compound; space group; case; functional; calculated electronic band gap [eV]; experiment
In2Ga2AsSb3; P-4m2; -; HSEsol; 0.35; -
GaAl₆P₃As₄; C2/m; -; DFT (LDA); 0.00; -
LaNiBi2; P4/nmm; on the lattice of LaPdBi2; DFT-r2SCAN; 0.00; -
Ba₂Ag₅BiSe₂S₄; C2/m; -; DFT-r2SCAN; 1.23; -
cubic Rb₂Se; -; -; DFT-HSE06; 2.68; -
Ga₄N₃P; I4̄2m; -; DFT-HSE06; 1.75; -
PbHg₂MgTeS₃; P1; -; DFT-HSE06; 2.29; -
RuP₄; C222₁; -; DFT-PBEsol; 0.67; RuP4 (r, CdP4 type, P21/c): band gap 0.38 eV (powder, 300 to 500 K, thermal gap, twice the resistivity activation energy, resistivity vs temperature)
MgCd₂WO₆; R3; applied [0001]–[112̄0] shear of +1.5%; GW (G₀W₀@HSE06); 4.25; -
PbHgSTe; Pmm2; constrained to the CdHgSTe lattice; DFT-HSE06; 1.03; -
CsAg₃Br₄; Pm3̄m; -; WC; 0.78; -
BaMn₂Sb₂O; P4/mmm; constrained to the BaMn₂As₂O lattice; DFT-HSE06; 0.00; -
V₃N; P6₃22; constrained to the W₃N lattice; DFT-HSE06; 0.00; unstrained V3N (phase not stated): band gap 0 eV (metallic, no gap)
Pb₃HgS₃Te; Pmm2; -; DFT-HSE06; 0.34; -
Ti₃HfC₃N; Amm2; constrained to the Ti₃NbC₃N lattice; WC; 0.00; -
NbV₂Ga₃; C2/m; -; DFT-HSE06; 0.00; -